{"compound": "C₅H₆FN₃O₃", "space_group": "P2₁/m, #11", "method": "r2SCAN+rVV10", "formation energy [eV per atom]": -0.59}